ZrVMo [P3m1], on the lattice of ZrNbMo by PET-OMAD-S (machine-learned potential) → lowest optical phonon frequency at Γ (imaginary shown as negative) 141.0 1/cm
Fr2CuCl5 [P4/mmm] by r²SCAN → lowest optical phonon frequency at Γ (imaginary shown as negative) 38.70 1/cm
BaCaAuGa [R3m] by PBEsol → lowest optical phonon frequency at Γ (imaginary shown as negative) 64.36 1/cm, ρ_ab (phonon-limited, 300 K) 48.80 μΩ cm, phonon-limited resistivity along the c axis at 300 K 87.27 μΩ cm, λ_ep 0.375, electron mean free path at 300 K 4.971 nm
Sr2CoZnO2Se2 [P3m1], -0.5% uniaxial strain along [11-20] by HSE06 (remark: not the ground state) → lowest optical phonon frequency at Γ (imaginary shown as negative) 53.51 1/cm